In the lab, Zn2SiO4 (willemite, R-3) shows a band gap of 5.4 eV and a density of 3.9 g/cm³. When Zn2SiO4 (space group No. 61) is calculated with DFT-HSE06, the computed least direct gap is 4.61 eV, the density is 4.53 g/cm³ and the energy above competing phases is 54 meV/atom.